Simulation summary

Task: estimate the vdW-DF-cx result for Sn2Cu (space group Fm-3m).
Answer: lowest optical phonon at the zone centre (negative if imaginary) 115.0 cm⁻¹

Q: What does PBEsol give for SnBa2O4 (space group Fddd)?
A: The elastic Debye temperature is 239.8 K.

Q: What does PET-MAD-S 1.6 (machine-learned potential) give for Mg3SSeTe (space group Cm)?
A: The volume is 27.2 Å³/atom.

Q: What does PBEsol give for SrCaTe2 (space group R-3m)?
A: The volume is 33.6 Å³/atom.